DFT results

the gas-phase reaction AsMe2(OMe) → AsMe2 + OMe
functional: PBE0-D3(BJ)
interatomic distance from arsenic to the oxygen atom of the leaving ligand in the reactant: 1.807 angstrom
total Wiberg-Mayer bond index to the leaving ligand: 0.79
compliance-based force constant of the bond that breaks: 327 N/m
Σq_Bader over the atoms of the leaving ligand, reactant state: -0.61 e
non-ZPE-corrected dissociation energy to fragments in their unrelaxed geometries: 302 kJ mol⁻¹